Calculated properties

According to PBE, Cd4SnSiO8 [P2/m, #10] (constrained to the Cu4SnSiO8 lattice) (remark: doubtful: the result may have an error that comes from the set-up or the analysis) has an avg. 1NN shell distance (Cd site) of 2.189 Å.